Calculations on an In atom (bonded to 5 O; 2.97 Å from the defect) at an O vacancy holding one H (charge -1; as H on metal; the missing O was bonded to 2 In and 2 Ga; nearest metals Ga at 2.1 Å, In at 2.4 Å, Ga at 2.4 Å, In at 2.8 Å and In at 3.2 Å) in non-crystalline InGaZnO4 formed by cooling at 270 kelvin per picosecond with r²SCAN (remark: not checked against measurements; a learned potential made the glass; it may ionize in a larger cell; metals trap two of the electrons, and in HSE06 such forms are almost never as stable as charge +1; includes a lasting rearrangement of the glass; without the cell's charged background, about 0.2 eV higher per unit of positive charge; with the core hole its sign may differ) yield an initial-state In 1s binding-energy shift (relative to its element's mean in the defect-free film) of -0.08 eV and an initial-state In 1s binding-energy shift (relative to the same atom without the defect) of -0.19 eV.